compound & space group & method & result & expt. \\
\hline
sulfur(II) bromide & Fdd2 & r2SCAN+rVV10 & calculated density 3.37 g/cm3; atomisation energy per atom 1.92 eV atom⁻¹ & - \\
SrYb4O5 & R-3m & r2SCAN & calculated density 10.05 g/cm3; energy above the lowest-energy combination of other phases 15 meV/atom; atomisation energy per atom 5.53 eV atom⁻¹ & - \\
tin(IV) hydride & Fd-3m & rev-vdW-DF2 & calculated density 3.54 g/cm3; energy above the lowest-energy combination of other phases 253 meV/atom; density of states at the Fermi level 0.07 per eV per atom & - \\
MgTi2N & P-3m1 & r2SCAN & calculated density 3.82 g/cm3; energy above the lowest-energy combination of other phases 48 meV/atom; atomisation energy per atom 5.01 eV atom⁻¹; density of states at the Fermi level 0.66 per eV per atom & - \\
Ta2Ni2Os & I4/mmm & r2SCAN & calculated density 15.80 g/cm3; atomisation energy per atom 7.02 eV atom⁻¹; density of states at the Fermi level 0.52 per eV per atom & - \\
LaC6 & P63/mmc & r2SCAN & calculated density 4.50 g/cm3; energy above the lowest-energy combination of other phases -5 meV/atom; atomisation energy per atom 7.23 eV atom⁻¹; density of states at the Fermi level 0.23 per eV per atom & - \\
Cs5IBr4 & C2/m & rev-vdW-DF2 & calculated density 4.54 g/cm3; energy above the lowest-energy combination of other phases 8 meV/atom & - \\
LaCu12Be & Fm-3c & r2SCAN+rVV10 & calculated density 8.30 g/cm3; energy above the lowest-energy combination of other phases -12 meV/atom; atomisation energy per atom 4.22 eV atom⁻¹; density of states at the Fermi level 0.35 per eV per atom & - \\
ordered Ga0.5Al0.5N & R-3m & r2SCAN & calculated density 5.88 g/cm3; energy above the lowest-energy combination of other phases 348 meV/atom; atomisation energy per atom 4.80 eV atom⁻¹ & - \\
LuYF6 & P-1 & r2SCAN & calculated density 6.05 g/cm3; energy above the lowest-energy combination of other phases 17 meV/atom; atomisation energy per atom 6.14 eV atom⁻¹ & - \\
TmMn4Ge2 & R-3m & r2SCAN & calculated density 7.69 g/cm3; energy above the lowest-energy combination of other phases 52 meV/atom; density of states at the Fermi level 0.44 per eV per atom & - \\
Zr2Te3Cl4 & Cm & r2SCAN+rVV10 & calculated density 4.28 g/cm3; energy above the lowest-energy combination of other phases 143 meV/atom; atomisation energy per atom 4.17 eV atom⁻¹ & - \\
SrCaFe2O5 & P4/mmm & r2SCAN & calculated density 4.85 g/cm3; energy above the lowest-energy combination of other phases 2 meV/atom; atomisation energy per atom 5.45 eV atom⁻¹ & - \\
Li2PrZn4 & I4/mmm & r2SCAN & calculated density 5.62 g/cm3; energy above the lowest-energy combination of other phases -1 meV/atom; density of states at the Fermi level 0.45 per eV per atom & - \\
RbCu2F5 & C2/c & r2SCAN & calculated density 4.39 g/cm3; energy above the lowest-energy combination of other phases 21 meV/atom; atomisation energy per atom 3.77 eV atom⁻¹ & - \\
scandium(III) phosphate & P6422 & r2SCAN & calculated density 3.09 g/cm3; atomisation energy per atom 6.19 eV atom⁻¹ & ScPO4 (tetragonal, I41/amd): density 3.7 g/cm³ \\
Y2ZrO5 & C2/m & r2SCAN & calculated density 5.24 g/cm3; atomisation energy per atom 7.32 eV atom⁻¹ & - \\
RuRh2PtAl4 & I4/mmm & r2SCAN & calculated density 9.46 g/cm3; atomisation energy per atom 5.73 eV atom⁻¹; density of states at the Fermi level 0.24 per eV per atom & - \\
MnFe2P & I-4 & PBE & calculated density 7.26 g/cm3; energy above the lowest-energy combination of other phases 62 meV/atom; atomisation energy per atom 4.66 eV atom⁻¹; density of states at the Fermi level 0.95 per eV per atom & - \\
CaCuGe & P63/mmc & r2SCAN & calculated density 4.75 g/cm3; energy above the lowest-energy combination of other phases 28 meV/atom; atomisation energy per atom 3.77 eV atom⁻¹; density of states at the Fermi level 0.49 per eV per atom & - \\
NiFeVO4 & P4122 & r2SCAN+U & calculated density 5.22 g/cm3; energy above the lowest-energy combination of other phases -19 meV/atom & - \\
CuFeGaO4 & C2/c & r2SCAN & calculated density 5.77 g/cm3; atomisation energy per atom 4.74 eV atom⁻¹ & - \\
Rb2CoPdCl6 & P4/mmm & r2SCAN+U+rVV10 & calculated density 3.83 g/cm3; energy above the lowest-energy combination of other phases 12 meV/atom & - \\
TaFe3 & P63/mmc & r2SCAN & calculated density 11.10 g/cm3; energy above the lowest-energy combination of other phases 214 meV/atom; atomisation energy per atom 5.34 eV atom⁻¹; density of states at the Fermi level 0.67 per eV per atom & - \\